Computed values

cubic Ta in #229, Ta-site Ni at an edge dislocation with b ∥ ⟨100⟩, b = ⟨100⟩, line direction ⟨011⟩, slip plane (011), defect spacing of 9.3 Å along the line | PBEsol | nearest-neighbor distance of Ni at the dislocation core: 2.51 Å | net charge of Ni at the dislocation core from Löwdin population analysis: 0.51 e | core-centre distance of the minimum-energy site: 1.4 Å | excess Voronoi cell volume at its preferred segregation site in the solute-free core: -9.6 %
hexagonal CSi in #186, Ni substituting for Si at the C-core basal-plane 90° Shockley partial, 4H polytype, Burgers vector 1/3⟨1-100⟩, line along ⟨11-20⟩, glide plane (0001), core structure: glide set, with the single-period reconstruction, one defect per 12.3 Å of line | r2SCAN | shortest interatomic distance to Ni at the core in charge state 0: 1.86 Å | net atomic charge of Ni at the dislocation core from Löwdin population analysis, charge state 0: 1.03 e | Hirshfeld μ(Ni), core site, charge state 0: 1.03 μB | separation between the most favourable binding site and the centre of the dislocation core in charge state 0: 1.6 Å | excess Voronoi volume, in the undecorated dislocation core, of the lowest-energy site for defect charge 0: 2.7 %
GaAs in F-43m, interstitial Ni at the As core of the Frank partial of vacancy type, Burgers vector 1/3⟨111⟩, line along ⟨110⟩, fault plane (111), lowest core structure found, one defect per 16.0 Å of line | r2SCAN | shortest interatomic distance to Ni at the core in charge state +1: 2.27 Å | net atomic charge of Ni at the dislocation core from Löwdin population analysis, charge state +1: 0.63 e | Hirshfeld μ(Ni), core site, charge state +1: 0.67 μB | separation between the most favourable binding site and the centre of the dislocation core in charge state +1: 0.6 Å | excess Voronoi volume, in the undecorated dislocation core, of the lowest-energy site for defect charge +1: 9.3 %
an extra Ni atom in densified amorphous SiO2, charge +2, mean over cells' lowest sites | r2SCAN (remark: this method missed its lab check; the glass is a bond-switching model) | nearest-neighbor distance of Ni: 2.02 Å
Ni_i in amorphous La₂Si₂O₇, charge state 0, ground-state site in each structural model, averaged over models | r2SCAN (remark: this method missed its lab check; a learned potential made the glass) | nearest-neighbor distance of Ni: 1.80 Å
extra Ni atom in fluorosilicate glass (SiOF) with 7% F, charge state +1, ground-state site in each structural model, averaged over models | r2SCAN (remark: this method missed its lab check; the glass is a bond-switching model) | nearest-neighbor distance of Ni: 1.99 Å
Ni_i in amorphous Zn₂SiO₄, charge state +3, ground-state site in each structural model, averaged over models | r2SCAN (remark: this method missed its lab check; a learned potential made the glass) | nearest-neighbor distance of Ni: 1.85 Å